DFT results

According to DFT-r2SCAN, the (011) surface of Mo4Ni3Si5 in Amm2 (no spin) has a surface energy of 1.85 J/m².
At the DFT-r2SCAN level, hexagonal CoMnSi(10-11) in #189 shows a surface energy of 1.96 J/m².
At the DFT-r2SCAN level, rhombohedral Ag4O12Sb3Ta(10-11) in #160 (remark: may be polar) shows a surface energy of 1.37 J/m².
Experiment gives Si3N4 (phase not stated) a mean surface energy of 1.8 J/m² (clean powder). According to DFT-r2SCAN, the (100) surface plane of orthorhombic silicon nitride (Si3N4) in #74 has a surface energy of 2.57 J/m².
At the r2SCAN+rVV10 level, rhombohedral Ac3BiS3(01-12) in #161 shows a surface energy of 0.82 J/m².
At the r2SCAN+rVV10 level, trigonal Co6MnSc4Si(10-12) in #164 shows a surface energy of 2.16 J/m².
At the r2SCAN+rVV10 level, rhombohedral AsSr2(0001) in #166 shows a surface energy of 0.31 J/m².
According to r2SCAN+rVV10, monoclinic Sb2SnZn2(40-1) in #12 has a surface energy of 0.56 J/m².
At the DFT-r2SCAN level, cubic AgCl6Cs2Rh(111) in #225 (remark: may be polar) shows a surface energy of 0.36 J/m².
At the DFT-r2SCAN level, cubic AuReTa6(201) in #200 shows a surface energy of 2.99 J/m².
At the DFT-r2SCAN level, the (11-20) surface of HfZrO2 in P-6 shows a surface energy of 1.76 J/m².
According to DFT-r2SCAN, the (310) surface of K4NbB3N6 in Im-3m (remark: perhaps lowered by a distortion) has a surface energy of 0.34 J/m².
At the DFT-r2SCAN level, tetragonal Ag4O5Te(101) in #119 shows a surface energy of 0.61 J/m².
At the DFT-r2SCAN level, tetragonal Nb4Ni4P4Ta(301) in #87 (non-spin-polarized) shows a surface energy of 2.19 J/m².
According to r2SCAN+rVV10, monoclinic BiFeMoO7Sb(021) in #9 (remark: perhaps lowered by a distortion) has a surface energy of 0.70 J/m².
At the DFT-r2SCAN level, orthorhombic K2NaO3Sc(221) in #67 shows a surface energy of 0.71 J/m².